Calculated properties

Task: estimate the r2SCAN result for Zr₄FePt in #97.
Answer: mean Zr Bader volume 18.6 Å^3, mean Fe Bader volume 18.8 Å^3 and mean Pt Bader volume 25.9 Å^3

Task: estimate the r2SCAN result for MoPd12Zn3 in P4/mmm.
Answer: mean Mo Bader volume 13.1 Å^3, mean Pd Bader volume 15.6 Å^3 and mean Zn Bader volume 11.4 Å^3

Task: estimate the r2SCAN result for AuP₂ in #15.
Answer: mean Au Bader volume 21.3 Å^3 and mean P Bader volume 17.3 Å^3

Q: What does r2SCAN give for Ti3AuN in Cmcm?
A: The mean Ti Bader volume is 10.7 Å^3, the mean Au Bader volume is 26.6 Å^3 and the mean N Bader volume is 11.8 Å^3.

Task: estimate the r2SCAN result for RbK2CuF6 in P21/c.
Answer: mean Rb Bader volume 25.0 Å^3, mean K Bader volume 19.9 Å^3, mean Cu Bader volume 7.0 Å^3 and mean F Bader volume 16.1 Å^3

Q: What does r2SCAN+rVV10 give for Sr2SnS4 in P21/c?
A: The mean Sr Bader volume is 19.5 Å^3, the mean Sn Bader volume is 17.5 Å^3 and the mean S Bader volume is 31.4 Å^3.

Q: What does r2SCAN give for GdIrSi₃ in #107?
A: The mean Gd Bader volume is 16.8 Å^3, the mean Ir Bader volume is 26.0 Å^3 and the mean Si Bader volume is 14.4 Å^3.

Task: estimate the r2SCAN+rVV10 result for CuGa₂Te₃I in #8.
Answer: mean Cu Bader volume 16.8 Å^3, mean Ga Bader volume 17.9 Å^3, mean Te Bader volume 38.6 Å^3 and mean I Bader volume 43.3 Å^3

Task: estimate the r2SCAN result for Y3ScGe2C in Immm.
Answer: mean Y Bader volume 16.6 Å^3, mean Sc Bader volume 11.3 Å^3, mean Ge Bader volume 38.9 Å^3 and mean C Bader volume 17.0 Å^3

Q: What does r2SCAN+U give for K₃NpO₂F₅ in #88?
A: The mean K Bader volume is 19.4 Å^3, the mean Np Bader volume is 13.6 Å^3, the mean O Bader volume is 18.2 Å^3 and the mean F Bader volume is 15.6 Å^3.

Task: estimate the r2SCAN result for AgAu₄Zn₂Si in #166.
Answer: mean Ag Bader volume 16.4 Å^3, mean Au Bader volume 20.6 Å^3, mean Zn Bader volume 12.3 Å^3 and mean Si Bader volume 11.6 Å^3

Q: What does r2SCAN+U give for CsVP₂O₇ in #14?
A: The mean Cs Bader volume is 33.6 Å^3, the mean V Bader volume is 8.1 Å^3, the mean P Bader volume is 2.8 Å^3 and the mean O Bader volume is 15.5 Å^3.

Q: What does r2SCAN+rVV10 give for PaIBr₆ in #12?
A: The mean Pa Bader volume is 19.1 Å^3, the mean I Bader volume is 46.3 Å^3 and the mean Br Bader volume is 38.1 Å^3.

Task: estimate the r2SCAN result for Sr8In2Sn in Immm.
Answer: mean Sr Bader volume 27.3 Å^3, mean In Bader volume 71.8 Å^3 and mean Sn Bader volume 71.5 Å^3

Q: What does r2SCAN+rVV10 give for RbSb2Se4 in P-1?
A: The mean Rb Bader volume is 28.3 Å^3, the mean Sb Bader volume is 24.6 Å^3 and the mean Se Bader volume is 32.9 Å^3.

Q: What does r2SCAN give for MgHf₂Rh₃ in #123?
A: The mean Mg Bader volume is 5.6 Å^3, the mean Hf Bader volume is 12.8 Å^3 and the mean Rh Bader volume is 22.7 Å^3.

Q: What does r2SCAN give for Ti6RuRh5 in Immm?
A: The mean Ti Bader volume is 9.5 Å^3, the mean Ru Bader volume is 19.9 Å^3 and the mean Rh Bader volume is 19.9 Å^3.

Q: What does r2SCAN give for Ni₃ZnGa₃ in #166?
A: The mean Ni Bader volume is 12.7 Å^3, the mean Zn Bader volume is 12.6 Å^3 and the mean Ga Bader volume is 13.8 Å^3.

Q: What does r2SCAN+U give for ZnCr₂TiO₆ in #146?
A: The mean Zn Bader volume is 9.0 Å^3, the mean Cr Bader volume is 7.7 Å^3, the mean Ti Bader volume is 7.0 Å^3 and the mean O Bader volume is 11.5 Å^3.

Q: What does r2SCAN give for ScNbZn₁₇ in #160?
A: The mean Sc Bader volume is 12.7 Å^3, the mean Nb Bader volume is 18.2 Å^3 and the mean Zn Bader volume is 14.5 Å^3.

Task: estimate the r2SCAN result for La₄PtAg₃ in #123.
Answer: mean La Bader volume 23.8 Å^3, mean Pt Bader volume 29.7 Å^3 and mean Ag Bader volume 30.0 Å^3

Q: What does r2SCAN give for K₂SrIn₇ in #63?
A: The mean K Bader volume is 22.2 Å^3, the mean Sr Bader volume is 21.6 Å^3 and the mean In Bader volume is 33.7 Å^3.

Q: What does r2SCAN+rVV10 give for Rb₃Ta₂NCl₁₀ in #139?
A: The mean Rb Bader volume is 27.2 Å^3, the mean Ta Bader volume is 10.8 Å^3, the mean N Bader volume is 17.3 Å^3 and the mean Cl Bader volume is 31.1 Å^3.

Task: estimate the r2SCAN+rVV10 result for Co₂PdTe₆ in #162.
Answer: mean Co Bader volume 12.2 Å^3, mean Pd Bader volume 18.2 Å^3 and mean Te Bader volume 27.6 Å^3